{"formula": "(010) Na₂Cu₂CrTe₄ surface", "sg": "C2/m", "case": "film thickness 7.9 Å", "xc": "r2SCAN meta-GGA", "surface energy [J/m²]": 0.44}
{"formula": "Rb₂OsF₂Cl₄", "sg": "C2/m", "case": "neutral Rb vacancy defect, 36-atom supercell", "xc": "B3LYP", "theoretical widest gap near the Fermi level [eV]": 0.992, "net spin moment of the cell [μB]": 9, "largest spin moment on one atom [μB]": 1.368}